TaPt₇ (space group Fm3̄m, no. 225) | PET-MAD-S 1.6 (machine-learned potential) (remark: without LO-TO splitting) | highest optical phonon frequency at Γ: 185 cm^-1
Cd₈SeTe₇ (space group Pmm2, no. 25) | Stillinger-Weber (force field) (remark: without LO-TO splitting) | highest optical phonon frequency at Γ: 230 cm^-1
WCu₂Co (space group R3̄m, no. 166) | PET-OMat-S (machine-learned potential) (remark: without LO-TO splitting) | highest optical phonon frequency at Γ: 256 cm^-1
Zr₄PdPtNi₂Si₄ (space group Pm, no. 6) | MACE-MPA-0 (machine-learned potential) (remark: without LO-TO splitting) | highest optical phonon frequency at Γ: 318 cm^-1
LiLaTe2 (space group R-3m) | DFT-PBEsol (remark: without LO-TO splitting) | highest optical phonon frequency at Γ: 201 cm^-1
Zr₃CrIn₂C₂ (space group P3m1, no. 156) | DFT-PBEsol (remark: without LO-TO splitting) | highest optical phonon frequency at Γ: 607 cm^-1
ZrW₂MoSi₄ (space group C2/m, no. 12) | MACE-MPA-0 (machine-learned potential) (remark: doubtful: it relaxed to a cell whose proportions differ from the given one's by over 8%; without LO-TO splitting) | highest optical phonon frequency at Γ: 410 cm^-1
NaLiPb₂Cl₆ (space group R3, no. 146) | DFT-PBEsol (remark: without LO-TO splitting) | highest optical phonon frequency at Γ: 231 cm^-1
C₁₆H₁₅ (space group P1̄, no. 2) | r2SCAN+D4 (remark: doubtful: the cell isn't fully relaxed; without LO-TO splitting) | highest optical phonon frequency at Γ: 3168 cm^-1
MgSbSe₃ (space group R3̄, no. 148) | SevenNet-0+D3(BJ) (machine-learned potential) (remark: without LO-TO splitting) | highest optical phonon frequency at Γ: 236 cm^-1
Ti5Co4Al (space group P4/mmm) | PET-OMat-S (machine-learned potential) (remark: without LO-TO splitting) | highest optical phonon frequency at Γ: 316 cm^-1
Y₃PdIn₅ (space group P6̄2m, no. 189) | DFT-PBEsol (remark: without LO-TO splitting) | highest optical phonon frequency at Γ: 171 cm^-1